DFT results

Calculations on ScMnPb (space group P63/mmc) with LDA (VWN) (remark: doubtful: it includes the strain energy of another functional's geometry) yield an energy of mixing from Sc2Pb and Mn2Pb in the P63/mmc structure of -140.4 meV/atom.